Simulation summary

Crystal; Space group; Case; Method; Remark; Result
CuAuSn; I4/mmm; -; r2SCAN; -; average volume per atom 18 Å³/atom
Cu2CdGeSTe3 (010) surface; Cm, monoclinic; thickness t = 12.7 Å; HSE06; -; calculated bandgap 1.3 eV
RuCoGaSi; F-43m, cubic; Ga_{Co}[0] center, supercell size: 32 atoms; r2SCAN; -; DOS within ~0.4 eV of E_F 0.487 states/eV per atom
NbPd2Al3 (101) surface; P4/mmm, tetragonal; thickness t = 8.5 Å; LDA; doubtful: it includes the strain energy of another functional's geometry; surface formation energy 2.2 J/m2